Simulation summary

β-Li₃PO₄ (Pmn2₁)
functional: r2SCAN meta-GGA
E_ST (hole): 0.95 eV
STH level depth: 2.61 eV

Hf(HPO₃)₂ (P-3m1)
functional: r2SCAN+rVV10
E_ST (hole): 0.47 eV
STH level depth: 1.70 eV